Simulation summary

Task: estimate the DFT (PBEsol) result for CdZnSe2 (P3m1).
Answer: atomic volume 25.1 Å^3/atom